Calculated properties

monoclinic tantalum vanadium niobium telluride TaVNbTe₆ in Cm by MACE-MPA-0 (machine-learned potential) → energy of formation -0.4 eV/atom
Heusler MnCo2Si in Fm-3m, (110) surface, 3.9 Å film by PBE → work function 4.6 eV